DFT results

r2SCAN run on Cd₄BeS₂Te₃ (space group R3m, no. 160) finished: average electron effective mass = 0.13 m₀
r2SCAN run on BeLi₂Si (space group F4̄3m, no. 216) finished: average electron effective mass = 0.41 m₀
HSE06 run on Ag2UO4 (space group I4/mmm) finished: average electron effective mass = 0.54 m₀
PBEsol+D3(BJ) run on vacancy-ordered double perovskite Rb₂TeBr₆ (space group Fm3̄m, no. 225) finished: average electron effective mass = 0.28 m₀
PBEsol run on Cu₂SrSiS₄ (space group I4̄2m, no. 121) (remark: doubtful) finished: average electron effective mass = 0.50 m₀
r2SCAN run on NaLiGa2Se4 (space group I-4) finished: average electron effective mass = 0.27 m₀
HSE06 run on InCuSnS3 (space group P21/m) (remark: doubtful) finished: average electron effective mass = 0.60 m₀
PBEsol run on V₂SnO₆ (space group C2/c, no. 15) (remark: doubtful) finished: average electron effective mass = 1.91 m₀
HSEsol run on KBeSb (space group P-6m2) finished: average electron effective mass = 0.42 m₀
PBEsol run on ScLaO3 (space group C2/c) finished: average electron effective mass = 1.25 m₀
r2SCAN run on HgMg₃S₃Te (space group Pmm2, no. 25) finished: average electron effective mass = 0.22 m₀
r2SCAN run on InSbF₆ (space group C2/m, no. 12) (remark: doubtful) finished: average electron effective mass = 0.59 m₀
mTASK run on SnGeSi₂O₈ (space group Cmm2, no. 35) finished: average electron effective mass = 0.35 m₀
PBEsol run on Y₂SrSe₄ (space group Fd3̄m, no. 227) finished: average electron effective mass = 0.49 m₀
PBEsol run on TiSi₂C₃ (space group P3m1, no. 156) (remark: doubtful) finished: average electron effective mass = 0.83 m₀
LDA run on KLi2F3 (space group Immm) finished: average electron effective mass = 0.65 m₀
PBEsol run on GaLi₂O₂F (space group P3̄m1, no. 164) finished: average electron effective mass = 0.49 m₀
LDA run on CaSiAs₂ (space group I4̄2d, no. 122) finished: average electron effective mass = 0.44 m₀
PBEsol run on In₂BaTe₃Se (space group C2, no. 5) finished: average electron effective mass = 0.25 m₀
rVV10+SOC run on HfBa₂S₂Se₂ (space group I4/mmm, no. 139) (remark: doubtful) finished: average electron effective mass = 0.27 m₀
r2SCAN run on Al₂Ga₂In₃P₇ (space group I4̄m2, no. 119) finished: average electron effective mass = 0.32 m₀
r2SCAN run on Al₂Ga₂As₃Sb (space group Cmm2, no. 35) finished: average electron effective mass = 0.10 m₀
HSE06 run on NaK₃SiCN₄ (space group Cm, no. 8) finished: average electron effective mass = 0.61 m₀
PBEsol run on GaIn₃Cd₂O₈ (space group R3̄m, no. 166) finished: average electron effective mass = 0.16 m₀